First-principles data

crystal, case, method, remark, result
the gas-phase dissociation tBuCOOH⁺ → CH3C(CH2)(CH3)C(O)OH + H⁺, parent molecule: pivalic acid, ωB97M-V//ωB97X-D3(BJ), not checked against measurements, energy of dissociation at 0 K 7.95 eV
low-k organosilicate glass (SiCOH) with a 2:3 CH3:Si ratio (Si27C18O45H54 supercell), "one H2 molecule, at one cell's lowest site, centred 2.87 Å from the nearest atom of the undisturbed glass, closest contact H to H 2.73 Å", r²SCAN on r²SCAN+rVV10 geometries, not checked against measurements; the glass is a bond-switching model, "solution energy E_sol (gas-phase reference, negative = bound) -0.03 eV"